Compound; Method; Energy above hull [meV/atom]; Cohesive energy [eV/atom]; Density [g/cm³]; Formation energy with spin-orbit coupling [eV/atom]; observed
spinel WAg2O4; r²SCAN; 16; 4.98; 7.55; -1.384; "WAg2O4 (high-temperature, Pnn2): density = 7.88 g/cm³; WAg2O4 (phase not stated): formation enthalpy = -221.2 kcal/mol (298 K)"